Relaxed structures from a DFT study of interstitial Cu near the interface of amorphous HfO2 on amorphous InGaZn4O7

They can include metastable forms and reference structures, such as a clean host or a free molecule. Learned potentials proposed many of the starting structures, and made any amorphous part.

A periodic cell (CuGa22Hf80In22O314Zn88, charge +2, net moment 1 μB), relaxed in HSE06:
527
Lattice="11 11 0 -11 11 0 0 0 26.5684" pbc="T T T"
O -6.61 8.596 0.083
O 7.466 8.943 0.097
O 4.833 8.387 0.243
Cu 6.65 7.28 0.508
O 2.956 6.55 0.601
O -0.02 7.142 0.574
O 2.879 17.491 0.63
O -0.372 18.033 0.594
In 1.469 2.568 0.843
In 1.519 13.619 0.766
O -4.228 8.95 0.915
O -1.261 9.525 0.911
Zn 0.192 10.819 1.004
Zn -3.673 7.079 1.116
Zn -10.872 10.896 1.123
Zn -1.997 16.74 1.108
O -1.274 20.603 1.126
O -4.95 16.589 1.213
O -4.858 5.52 1.343
O -9.124 10.017 1.307
O 1.964 9.991 1.313
Zn 6.011 12.728 1.298
Zn -8.143 8.398 1.379
Zn 2.915 8.371 1.404
Zn -5.089 12.798 1.416
O 1.197 15.556 1.388
O 1.347 4.527 1.452
O 5.388 10.741 1.502
O -5.828 10.977 1.499
In -3.02 10.506 1.564
In 7.849 10.45 1.621
Zn 3.44 11.115 1.942
O -0.086 12.642 1.946
Zn 4.399 17.084 1.923
Zn 4.319 6 1.971
O -0.131 1.657 2.062
Zn -7.677 11.088 2.108
Zn -0.827 7.93 2.196
O -3.16 12.463 2.233
O 2.693 12.878 2.347
Zn -0.876 19.067 2.347
O -2.11 15.216 2.397
Zn -5.47 9.164 2.487
O 7.81 12.328 2.477
O -8.375 12.882 2.456
Ga -1.675 13.416 2.621
O 5.494 14.067 2.591
O -5.587 14.263 2.566
O -2.485 17.976 2.57
O -2.12 4.089 2.727
Zn -4.1 4.339 2.716
Zn -4.178 15.523 2.689
Ga -1.718 2.33 2.844
O -2.566 7.242 2.786
O -6.803 7.842 2.844
O 4.131 7.759 2.911
Zn 5.311 9.195 2.923
Zn 1.519 16.201 3.134
Zn 1.447 5.183 3.214
O 3.445 5.389 3.625
O 7.035 9.828 3.58
O -3.948 9.976 3.559
Zn 1.025 12.866 3.632
O 3.495 16.423 3.574
Zn 0.998 1.876 3.725
O 0.114 6.536 3.678
In -7.259 14.211 3.717
In 3.784 14.213 3.662
O 0.158 17.509 3.69
O -0.741 9.22 3.922
O 4.065 10.581 3.915
O -7.03 10.612 3.985
In -1.969 5.704 4.131
O -0.745 20.15 4.06
In -1.955 16.784 4.186
O 1.765 14.539 4.344
O 1.726 3.542 4.435
Zn -2.792 8.669 4.394
Zn -5.227 11.233 4.386
Zn 5.861 11.379 4.358
O -1.06 12.969 4.389
O -1.017 1.875 4.568
O -3.929 4.899 4.626
O 2.183 8.403 4.605
O -3.85 15.87 4.589
Ga 3.633 18.057 4.585
O 2.207 19.375 4.599
Ga 3.547 6.997 4.682
Zn -0.906 11.025 4.661
Ga 0.396 7.999 4.779
Zn 8.226 8.935 4.84
Zn 10.228 10.96 4.809
Ga 0.451 18.917 4.839
O 1.338 11.374 5.031
O -5.974 13.098 5.023
Ga 2.78 10.082 5.111
O -9.704 11.327 5.111
O 5.01 13.108 5.054
Ga -8.239 10.052 5.179
Zn -4.61 14.371 5.485
Zn 6.363 14.398 5.529
O -2.718 7.214 5.666
O -5.934 7.425 5.671
O 5.056 7.419 5.665
O -2.731 18.219 5.692
Zn 1.073 15.686 5.843
O -0.952 15.98 5.847
Zn 1.046 4.709 5.898
O -0.955 4.982 5.864
Zn -1.419 3.088 6.136
Zn -4.476 6.174 6.089
O 8.899 10.384 6.144
O -2.081 10.502 6.095
Zn -1.419 14.073 6.06
Zn -4.494 17.161 6.091
O 2.411 6.114 6.207
O 2.399 17.096 6.231
O 6.057 10.864 6.324
O -4.987 10.882 6.373
O 0.092 7.951 6.583
Ga 1.23 12.37 6.616
O 0.1 18.907 6.627
Ga 1.203 1.398 6.654
O 7.785 13.435 6.748
O -3.217 13.457 6.722
Zn -5.633 9.006 6.755
Zn 5.311 8.979 6.828
O 3.339 9.604 6.84
Zn -6.319 12.346 6.765
Zn 4.704 12.299 6.783
O 0.495 3.044 6.937
O -7.685 9.531 6.892
Ga -3.318 11.55 6.94
O 0.487 14.013 6.865
O -5.622 15.538 6.862
O 5.371 15.547 6.913
Ga 7.692 11.532 6.971
In -1.539 6.596 7.324
Zn -0.815 9.608 7.323
O -8.138 12.153 7.404
O 2.879 12.181 7.405
In -1.539 17.581 7.366
Zn 3.729 5.331 7.486
Zn 3.699 16.31 7.487
Zn -0.709 20.573 7.456
Zn 1.982 7.674 7.567
Zn 1.993 18.662 7.586
O 0.06 0.382 7.685
O 0.159 11.313 7.678
O -3.355 5.553 8
O -3.375 16.562 7.985
O -4.663 8.365 8.359
O 6.287 8.356 8.41
In -4.418 14.705 8.434
In 6.584 14.69 8.449
Ga -8.325 10.487 8.473
Ga 2.695 10.492 8.468
O 5.274 13.031 8.506
O -5.759 13.069 8.498
Zn 0.648 3.926 8.735
O -0.308 5.614 8.732
O -1.622 8.438 8.709
O -3.317 11.296 8.745
Zn 0.659 14.899 8.684
O -0.311 16.574 8.731
O 3.491 6.901 8.762
O 1.494 9.119 8.834
O 7.705 11.27 8.765
O -1.61 19.402 8.765
O 1.392 20.17 8.786
O 2.617 4.182 8.91
O 2.623 15.175 8.888
O 3.466 17.931 8.856
Zn -7.681 13.386 9.219
Zn 3.342 13.381 9.204
Ga 0.25 0.955 9.439
Ga 0.271 11.941 9.419
Zn -6.359 8.37 9.476
In -4.239 6.479 9.627
O -6.811 10.27 9.606
O 4.205 10.261 9.621
Zn 5.751 11.549 9.649
Zn -5.265 11.573 9.61
In -4.244 17.517 9.619
Zn 4.576 8.326 9.667
O -0.296 2.625 9.825
In -3.31 9.378 9.791
In 7.717 9.366 9.836
O -8.95 11.8 9.824
O 2.067 11.804 9.815
O -0.284 13.611 9.789
O 5.358 15.928 10.032
O -5.634 15.955 10.038
In -0.091 8.966 10.224
O -0.879 10.9 10.348
In -0.048 19.972 10.343
In 3.312 5.569 10.431
O 10.127 10.911 10.388
Zn -2.752 12.377 10.435
Zn 8.278 12.384 10.443
O -3.64 14.152 10.404
O 7.386 14.155 10.414
Ga -0.71 5.95 10.469
In 3.304 16.53 10.454
Ga -0.693 16.938 10.466
O -2.551 6.132 10.889
O -4.93 8.006 10.857
O 6.229 8.065 10.924
O -2.541 17.134 10.865
O 0.504 7.187 11.045
O -6.932 13.125 11.048
O 4.092 13.119 11.034
O 0.574 18.136 11.031
O -4.11 11.007 11.083
O 6.945 11.023 11.113
Zn -5.436 14.389 11.367
Zn 5.581 14.379 11.37
O -2.072 8.895 11.463
In -7.661 11 11.541
In 3.337 11.025 11.538
O -1.997 19.89 11.507
Zn -2.539 4.287 11.646
O 3.74 7.333 11.582
Zn -2.559 15.293 11.63
O -0.521 4.587 11.715
Zn -0.219 13.644 11.749
O -0.559 15.573 11.713
Zn -0.222 2.644 11.784
O -9.397 9.818 11.927
O 1.581 9.916 11.952
O 2.429 4.715 12.147
Zn 2.023 8.053 12.104
O 2.321 15.622 12.084
O 3.723 17.93 12.058
Zn -1.535 10.635 12.22
Zn 2.069 18.965 12.177
Zn 9.441 10.653 12.259
O -1.907 12.61 12.274
O 9.1 12.629 12.312
Zn -8.242 13.707 12.412
Zn 2.76 13.693 12.411
Zn -2.677 7.418 12.549
Zn -2.712 18.409 12.527
Ga -5.821 7.954 12.575
Ga 5.174 8.024 12.586
O -6.286 9.738 12.585
O 4.75 9.827 12.622
Zn -4.62 10.78 12.938
O 1.042 1.856 12.979
Zn 6.418 10.826 12.964
O 1.02 12.881 12.979
Zn 0.586 5.479 13.093
Zn 0.577 16.442 13.081
O -5.844 15 13.198
O 5.159 15.028 13.179
O -4.437 7.043 13.417
O 6.524 7.018 13.405
O -7.254 11.937 13.455
O 3.707 12.002 13.454
O -2.793 4.121 13.566
O -2.806 15.1 13.554
Zn 3.492 16.117 13.643
O 1.451 7.158 13.713
Zn -9.938 10.863 13.712
Zn 1.045 10.898 13.7
Zn 3.5 4.973 13.802
O -4.446 12.606 13.797
O 6.565 12.643 13.811
Ga -2.722 13.271 13.846
O 1.39 18.124 13.774
O -1.422 6.672 13.875
O -0.802 9.982 13.873
Ga 8.291 13.295 13.887
O -1.473 17.674 13.891
O -0.782 20.986 13.896
Zn -4.49 5.105 13.966
Zn -4.489 16.087 13.966
Zn -0.233 8.14 14.309
O -3.841 9.593 14.297
O 7.194 9.581 14.28
Zn -0.259 19.118 14.334
O 2.944 3.146 14.439
O 2.96 14.236 14.422
O -0.054 4.284 14.643
O 4.503 8.147 14.624
Zn -6.915 10.246 14.605
Zn 4.067 10.301 14.587
O -0.065 15.283 14.649
O -6.477 8.193 14.726
Hf -6.177 13.198 14.703
Hf 4.814 13.258 14.682
O -8.804 9.721 14.902
O 2.199 9.743 14.899
Hf 1.105 2.67 15.012
Hf 1.143 13.707 14.989
O -1.712 12.523 15.182
O 9.337 12.545 15.2
Hf -1.714 5.271 15.348
Hf 2.575 7.717 15.39
Hf -2.26 10.325 15.38
Hf 8.757 10.318 15.393
Hf -1.72 16.265 15.351
Hf 2.578 18.712 15.424
O 3.053 5.746 15.506
Hf -4.492 7.846 15.538
Hf 6.518 7.838 15.501
O 3.102 16.762 15.464
O -3.73 5.899 15.614
O -10.018 11.834 15.618
O 0.97 11.868 15.597
O -3.734 16.892 15.611
O -6.223 11.662 16.031
O 4.779 11.692 16.002
O 0.638 7.921 16.12
O -2.529 8.345 16.116
O -5.92 14.761 16.052
O 5.103 14.773 16.054
O -2.531 19.344 16.127
O -2.794 3.769 16.24
O -2.812 14.77 16.242
O 0.642 18.941 16.163
O -0.74 9.985 16.611
O -3.459 11.443 16.579
O 7.553 11.459 16.555
O -0.745 20.987 16.649
O 1.805 3.277 16.83
O 1.829 14.304 16.821
Hf -9.686 10.248 16.887
Hf 1.31 10.269 16.853
O -5.614 6.55 17.032
O 5.384 6.557 16.996
O -5.126 9.077 17.04
O 5.844 9.098 16.956
O -1.183 6.018 17.141
Hf 3.384 15.619 17.135
O -1.185 17.02 17.145
Hf 3.353 4.599 17.178
O -8.1 8.735 17.199
O 2.896 8.735 17.168
Hf -2.269 13.065 17.214
Hf 8.745 13.072 17.23
Hf -4.407 4.708 17.375
Hf -4.422 15.694 17.366
Hf -0.901 8.028 17.454
Hf -0.905 19.027 17.472
Hf -5.159 11.037 17.692
Hf 5.85 11.059 17.653
O -0.755 3.49 18.075
O -9.071 11.659 18.123
O 1.941 11.677 18.076
O -0.752 14.488 18.055
Hf -6.53 7.895 18.209
Hf 4.474 7.912 18.154
O -0.868 1.009 18.332
O -0.871 12.009 18.298
O -3.769 13.826 18.323
O 7.239 13.832 18.322
O 2.977 6.202 18.361
O 2.983 17.198 18.358
Hf 0.886 2.263 18.544
Hf 0.901 13.274 18.513
O -6.125 15.229 18.514
O 4.886 15.244 18.509
O 0.346 9.359 18.63
O 0.338 20.352 18.675
O -3.326 5.797 18.758
O -3.326 16.8 18.759
O -2.238 8.629 18.931
O 4.727 9.859 18.941
O -2.247 19.637 18.939
O -6.312 9.855 18.984
O -3.535 11.227 19.041
O 7.477 11.234 19.025
O 2.306 3.77 19.213
Hf -1.454 5.082 19.195
O -5.933 12.449 19.225
O 5.101 12.457 19.21
O 2.317 14.762 19.214
Hf -1.443 16.063 19.193
O 0.293 6.823 19.352
O 0.301 17.81 19.379
Hf -1.652 10.574 19.575
Hf 9.34 10.579 19.614
O 5.613 7.378 19.797
O -5.393 7.403 19.874
Hf 1.832 5.648 20.097
Hf -6.841 14.173 20.092
Hf 4.18 14.193 20.086
Hf 1.852 16.629 20.102
Hf -3.348 18.59 20.239
Hf -3.352 7.649 20.296
Hf -3.809 12.935 20.307
Hf 7.187 12.954 20.296
O -2.366 3.598 20.379
Hf 1.053 8.745 20.373
O -2.355 14.586 20.374
Hf 1.027 19.703 20.411
O 0.603 1.955 20.549
Hf 4.355 10.929 20.547
O 0.608 12.933 20.509
O 2.394 10.277 20.607
Hf -6.668 10.93 20.589
O -0.075 4.644 20.747
O 2.721 7.532 20.66
O -8.622 10.217 20.723
O -0.065 15.609 20.739
O 2.726 18.508 20.678
O -2.028 6.364 20.937
O -2.03 12.083 20.851
O 8.948 12.096 20.867
O -2.01 17.349 20.92
O -0.141 10.295 21.05
O -5.123 14.356 21.092
O 5.893 14.382 21.111
O -0.152 21.285 21.105
O 3.545 4.94 21.205
O -7.705 12.616 21.197
O 3.336 12.63 21.159
O -2.654 9.478 21.303
O 8.355 9.463 21.342
O 3.515 15.876 21.257
O -4.855 11.483 21.438
O 6.157 11.473 21.438
Hf -1.017 2.71 21.586
Hf 4.667 7.328 21.625
Hf -0.996 13.688 21.555
Hf -6.334 7.375 21.726
O 4.748 9.373 21.829
O -6.256 9.415 21.911
Hf -9.467 11.677 21.892
Hf 1.595 11.708 21.861
O -0.044 7.934 22.08
O 6.721 7.885 22.104
O -0.107 18.91 22.115
O -4.275 7.925 22.174
O 1.385 5.895 22.342
O 1.384 16.862 22.344
Hf -0.786 5.866 22.455
Hf -0.784 16.825 22.461
O 5.731 5.817 22.603
Hf 6.649 9.952 22.643
O -5.311 5.868 22.707
Hf -4.353 9.987 22.686
O -3.163 13.479 22.663
O 7.847 13.521 22.697
Hf -1.058 9.836 22.883
O 1.634 14.061 22.871
Hf -4.496 14.981 22.941
O -0.214 1.127 22.98
O 1.721 3.187 22.965
O 1.532 9.697 23.026
O -0.16 12.07 22.993
Hf 6.503 15.055 22.967
Hf -1.069 20.797 22.953
Hf 2.931 4.627 23.147
O -0.708 3.923 23.21
O -9.667 9.689 23.182
O -0.735 14.878 23.213
Hf 2.839 15.499 23.157
O 3.562 7.219 23.323
O -2.734 5.468 23.445
O -2.758 16.422 23.361
O 3.533 18.432 23.416
Hf 1.549 7.677 23.459
Hf 1.46 18.626 23.538
O -2.689 10.848 23.569
O 8.275 10.823 23.612
O -6.407 14.425 23.616
O 4.59 14.416 23.609
O -2.128 8.241 23.819
O -8.703 11.901 23.841
O 2.53 11.857 23.755
Hf -3.951 17.952 23.969
O -2.324 19.242 23.957
Hf -3.88 7.06 24.13
O -5.277 11.582 24.245
O 5.75 11.555 24.253
O 5.902 8.793 24.379
Hf 0.519 2.453 24.504
O 0.017 6.734 24.54
O -4.881 8.889 24.496
Hf 0.434 13.455 24.501
O -0.106 17.658 24.493
Hf -3.266 12.462 24.637
Hf 7.775 12.517 24.604
O -0.18 9.655 24.818
Hf -6.985 12.816 24.833
Hf 4.086 12.829 24.845
O 2.42 16.674 24.797
Zn -1.882 4.146 24.898
O 2.503 5.668 24.867
O -3.867 14.524 24.945
Zn -1.935 15.165 24.878
Hf 1.872 10.423 25.012
O 7.122 14.557 24.962
O -0.402 20.645 24.974
O -1.478 2.124 25.139
O 5.589 6.04 25.173
O 2.317 8.447 25.25
Hf -9.246 10.373 25.156
O -1.502 13.108 25.159
O -5.412 6.121 25.295
Hf -7.114 7.138 25.448
Hf 3.954 7.165 25.415
O 2.369 13.931 25.437
O 2.014 19.321 25.382
O 2.384 2.896 25.571
O -0.009 4.115 25.746
Hf -1.148 8.096 25.681
O -7.354 10.971 25.747
O -0.057 15.141 25.745
O 3.746 10.961 25.843
O -2.795 6.962 25.937
Hf 5.68 10.161 25.933
Hf -1.56 19.275 25.881
Hf -5.436 10.168 26.039
O 0.859 11.921 26.018
O -2.804 17.49 26.007
O 0.776 0.921 26.091
Zn -5.176 15.319 26.215
O -3.712 11.352 26.303
Zn 5.868 15.386 26.272
Hf 0.996 16.768 26.294
Hf 1.092 5.668 26.371
O 7.207 11.565 26.396
O -5.952 13.543 26.374
O 5.007 13.617 26.413
